compound	system	method	remark	site spin magnetisation (Voronoi-cell integration) [electrons]
Si	Os interstitial (Os_{i}), charge -1, spin 1/2, about D2d symmetry, nucleus: Si with 4 Si at 2.30 to 2.39 Å and 1 Os at 2.46 Å, 2.46 Å from the atom with the most spin, mean of 4 alike	DD-PBE0 on HSE06 geometries	-	0.075
4H-SiC	complex of substitutional P on the C site and the H interstitial (P_{C}–H_{i}), 4H polytype, charge +1, spin 1/2, on the hexagonal site of C, about Cs symmetry, nucleus: Si with 3 C at 1.85 Å and 1 P at 2.15 Å, 2.48 Å from the atom with the most spin, mean of 2 alike	PBEsol on HSE06 geometries	this charge is never the stable one	0.015
monoclinic HfO2	substitutional Mo on the Hf site (Mo_{Hf}), charge 0, spin 1, about C1 symmetry, nucleus: Mo with 7 O at 2.01 to 2.19 Å, part of the defect and with the most spin	PBEsol on HSE06 geometries	-	1.520
beta-Si3N4	complex of substitutional Ti on the Si site and a vacant N site (Ti_{Si}–Va_{N}), charge -2, spin 1/2, on the N site with 3 Si at a mean 1.74 Å, about Cs symmetry, nucleus: Si with 4 N at 1.68 to 1.75 Å, 3.29 Å from the atom with the most spin	r²SCAN on HSE06 geometries	-	0.006